| Crystal | Symmetry | Method | Result |
|---|---|---|---|
| C8H8FNO | Cc | r2SCAN+rVV10 | single-crystal elastic constant C46 -2.0 GPa |
| Sr8Zn2Ga | C2/m | r2SCAN | modulus of rigidity 9.3 GPa; modulus of elasticity in tension 23.6 GPa; Poisson's ratio 0.27; volumetric mass density 3.42 g/cm3; bulk modulus B 17.1 GPa; A_U 0.55 |
| yttrium tantalum nitride (Y5TaN6) | C2/m | r2SCAN | (ρλ)_max (worst transport axis) 19.9 ×10⁻¹⁶ Ω m² |
| lithium thallium neptunium selenide (LiTlNpSe3) | Cmcm | HSE06 | calculated direct band gap 1.90 eV |
| intermetallic ZrIrPtZn | I-4m2 | r2SCAN | imaginary part of the interband dielectric function at 3 eV 18; imaginary part of the interband dielectric function at 5 eV 12 |
| zirconium silver gold carbide (Zr4AgAuC2) | Amm2 | r2SCAN | single-crystal elastic constant C44 26.7 GPa; single-crystal elastic constant C55 57.2 GPa; single-crystal elastic constant C66 79.8 GPa |
| silver platinum selenide (AgPt2Se4) | P2/m | r2SCAN | electric field gradient (EFG) V_zz at silver nuclei -8.25 ×10²¹ V/m²; EFG asymmetry parameter η at the Ag site 0.39 |
| PuHBr2 | P63/mmc | r2SCAN+rVV10 | volume 23.4 Å3/atom |
| trigonal Mn3B7O13F boracite | - | r2SCAN+U | mean net atomic charge of Mn from Bader analysis 1.59 e; mean net atomic charge of B from Bader analysis 2.44 e; mean net atomic charge of O from Bader analysis -1.61 e; mean net atomic charge of F from Bader analysis -0.85 e |
| Cd2As3I | C2/c | HSE06 | calculated direct band gap 1.84 eV; calculated fundamental gap including spin–orbit effects 1.44 eV; calculated direct gap E_g,dir with spin-orbit coupling included 1.81 eV |
| platinum gold boride (Pt2AuB) | R-3m | r2SCAN | nearest-neighbour bond length d(Pt–B) 2.17 Å; nearest-neighbour bond length d(Pt–Au) 2.80 Å |
| Sr4TeSe3 | P2/c | r2SCAN+rVV10 | energy separation ΔE to the next valence band 0.01 eV |